DFT results

1. MoSSe3Ta [P3m1], neutral S_Se (site 1 of 3), simulation box of 24 atoms: PBE+D3(BJ) (remark: doubtful) electronic density of states near the Fermi level (within about 0.4 eV) 0.354 states/eV per atom
2. Co9NbTa2 [P-3m1], (0001) face, thickness t = 18.9 Å: PBEsol (remark: doubtful: it includes the strain energy of another functional's geometry) surface formation energy 3.38 J m⁻²